First-principles data

formula	symmetry	case	functional	calculated band gap [eV]
orthorhombic Ru₄Pt	Immm, orthorhombic	-	DFT-r2SCAN	0.00
cubic helium	Fm3̄m, cubic	pressurized to 4 GPa	GW (G0W0 from HSE06)	27.64
rhombohedral CaCu₄As₂	R3̄m, rhombohedral	+2.4% shear, axes [112̄0] and [11̄00]	WC	0.00
monoclinic GaAsAl₄N₂P₄	Cm, monoclinic	-	SCAN+rVV10	1.02